DFT results

Ga5RuU (P4/mmm) / GGA-PBEsol / density of states within about 0.4 eV of the Fermi level: 0.837 states/eV per atom / largest spin moment on one atom: 1.645 μB
ordered Sn0.4Ge0.6 (C2/m), boron-for-germanium substitution (site 2 of 3), 1 in 18 / GGA-PBEsol / density of states within about 0.4 eV of the Fermi level: 0.131 states/eV per atom
Np4SO3 (Pm-3m) / GGA-PBEsol (remark: doubtful) / density of states within about 0.4 eV of the Fermi level: 2.064 states/eV per atom / spin polarisation near the Fermi level: 74.47 %
Mo2Ta2S3Se5 (P3m1), neutral sulfur on the selenium site (site 1 of 5), 48-atom cell / r²SCAN+SOC / density of states within about 0.4 eV of the Fermi level: 0.345 states/eV per atom